DFT results

Task: estimate the HSE06, on r2SCAN+rVV10's cells result for trigonal In6PbI10 in P-31c, trigonal.
Answer: dE_g/d(ln V) (HSE06) 4.89 eV and HSE06 gap pressure coefficient ∂Eg/∂p -275.6 meV per GPa